a-Co₇₃Nb₁₆Si₁₁ / r2SCAN (remark: a learned potential made the glass; this method failed its lab check) / vibrational thermal conductivity at 300 K 0.84 W/(m K)
a-Zr₈₀Co₂₀ / r2SCAN (remark: a learned potential made the glass; this method failed its lab check) / vibrational thermal conductivity at 300 K 0.62 W/(m K)